compound & system & method & quadrupole coupling eQVzz/h of ⁶⁹Ga [MHz] & net spin on the atom (in its Voronoi cell) [electrons] \\
\hline
GaN & oxygen–vacancy defect pair (O_N–v_Ga), charge -1, spin 1/2, about C1 symmetry, nucleus: Ga with 4 N at 1.92 to 1.95 Å, 1.92 Å from the atom with the most spin & r2SCAN on HSE06 geometries & 10.6 & -0.006 \\